Crystal & Space group & Case & Method & Remark & Result \\
\hline
TaO & R-3m & - & MACE-MPA-0 (machine-learned potential) & without LO-TO splitting & highest-frequency Γ mode without LO–TO splitting 322 cm-1 \\
WSeCl4 & P-1 & on the lattice of WSCl4 & r2SCAN+D3(BJ) & - & calculated direct band gap 1.590 eV \\
Ni₃PtSi₈ & Pm3̄m & - & r2SCAN & - & E_form -0.3 eV per atom \\
CaRuO₄ & I4₁/a & +0.5% isotropic strain within the (001) plane & PBEsol & without LO-TO splitting & highest-frequency Γ mode without LO–TO splitting 817 cm-1 \\
BaAlNiGe2 & F222 & - & PBEsol+DMFT & - & largest paramagnetic-state d-shell local moment at long times 0.052 μ_B; instantaneous d-shell moment (maximum over sites) 0.978 μ_B; mass enhancement m*/m 1.161 \\
WMo₂ & Cmcm & - & PBEsol & - & volume 15 Å³ per atom \\
rock-salt TaC & - & [110] axis strained uniaxially by +3% & HSE06 & - & calculated band gap 0.0 eV \\
ZrIr2Ga & I4/mmm & on the lattice of TiIr2Ga & r2SCAN+SOC & - & calculated band gap 0.0 eV \\